First-principles data

Pt3NiSi4 (P21/m) by rev-vdW-DF2 -> N(E) within ~0.4 eV of E_F 0.272 states/eV per atom